| Crystal | Symmetry | Case | Method | Remark | Density of states N(E) averaged over approximately E$_{F}$ ± 0.4 eV [states/eV per atom] |
|---|---|---|---|---|---|
| Mg14GaSn | P4/mmm | - | r2SCAN-L | - | 0.398 |
| BaHfAs2 | P63/mmc | neutral Ba vacancy, 32-atom cell | GGA-PBEsol | - | 0.278 |
| Ta$_{3}$TiV$_{2}$C$_{6}$ | P3m1 | B$_\text{C}$ center (site 2 of 6), 1/24 substitution | HSE06 | doubtful: the cells may differ in a second way, such as a distortion that only some of them made, so their differences needn't come from the stated change | 0.276 |
| TiNbCo$_{4}$Al$_{2}$ | P$\bar{4}$m2 | Zr$_\text{Nb}$ center, 1/4 substitution | vdW-DF2 | - | 0.830 |
| Cr$_{3}$N | P312 | He$_\text{i}^{×}$ center, 24 atoms per supercell | r²SCAN | - | 0.781 |
| CoPdGe4 | R-3m | Ru substituting for Co, 1 in 4 | GGA-PBEsol | - | 0.388 |
| Ti4WCo3 | P4/mmm | - | r²SCAN | - | 0.959 |
| Sc$_{5}$Sn$_{2}$Sb | I4/mcm | V$_\text{Sc}^{×}$ center (14-fold site), 32 atoms per supercell | r²SCAN | doubtful: the average over energy may be far from the value at the Fermi level itself, and can even change the other way | 0.954 |